Crystal & Symmetry & System & Theory & Remark & Result \\
\hline
BaCuAlSi2 & I-4m2 & - & r2SCAN+rVV10 & - & density of states N(E) averaged over approximately E$_{F}$ ± 0.2 eV 0.210 states/eV per atom \\
tetragonal CrGeO$_{4}$ & I4$_{1}$md & (110) slab, 6.6 Å thick film & r2SCAN+rVV10 & - & density of states N(E) averaged over approximately E$_{F}$ ± 0.2 eV 0.311 states/eV per atom; spin polarization around the Fermi energy 100 %; maximum spin magnetic moment on a single atom 2.306 μ_B \\
orthorhombic Pd$_{2}$B & Pnnm & (110) slab, 13.8 Å thick film & vdW-DF & - & density of states N(E) averaged over approximately E$_{F}$ ± 0.2 eV 0.297 states/eV per atom \\
MgY$_{2}$Au & - & thin (110)-oriented layer, approximately 8 Å thick, with Cu on the outermost Au sites & vdW-DF-cx & doubtful & density of states N(E) averaged over approximately E$_{F}$ ± 0.2 eV 1.062 states/eV per atom \\